Calculations on TaWSe2Te2 [P3m1] (+1.5% biaxial strain in the (0001) plane) with DFT (PBEsol) (remark: doubtful) yield a DOS within ~0.4 eV of EF of 0.438 states/eV per atom.